Calculated properties

At the r2SCAN+rVV10 level, an unsupported 6-cation-layer (100) slab cleaved from ferroelectric o-Hf₀.₅Zr₀.₅O₂ (Pca21) (c is the polar axis, cation planes alternate between Hf and Zr, 2×1 surface unit cell, nothing adsorbed) (remark: not checked against measurements) shows a mean bond distance from O to its 2 nearest-neighbor cations at the surface the polarization points toward of 2.02 Å, an average net atomic charge (Bader) of oxygen with 2 cation neighbors at the polarization's positive face of -1.27 e, a mean bond distance from O to its 3 nearest-neighbor cations at the surface the polarization points toward of 2.08 Å, an average net atomic charge (Bader) of oxygen with 3 cation neighbors at the polarization's positive face of -1.31 e, a mean bond distance from O to its 4 nearest-neighbor cations at the surface the polarization points toward of 2.23 Å and an average net atomic charge (Bader) of oxygen with 4 cation neighbors at the polarization's positive face of -1.34 e.
At the r2SCAN+rVV10 level, an unsupported 6-cation-layer (001) slab cleaved from ferroelectric o-ZrO₂ (Pca21) (polar direction c, strained +1.5% along both in-plane directions, no surface passivation, sides designated by the polarization of the bulk-truncated slab) (remark: not checked against measurements; the film left that phase as it relaxed, and what it became depends on the search) shows a mean bond distance from O to its 2 nearest-neighbor cations at the surface the polarization points toward of 1.97 Å, an average net atomic charge (Bader) of oxygen with 2 cation neighbors at the polarization's positive face of -1.21 e, a mean bond distance from O to its 4 nearest-neighbor cations at the surface the polarization points toward of 2.25 Å and an average net atomic charge (Bader) of oxygen with 4 cation neighbors at the polarization's positive face of -1.39 e.